Simulation summary

[PBE] orthorhombic N5Ta3: electron effective mass = 0.42 m_0
[MACE-MPA-0 (machine-learned potential)] CaMn2Ga2 intermetallic (space group No. 139): minimum optical phonon frequency ω_min at the Γ point (imaginary modes negative) = 111.6 cm⁻¹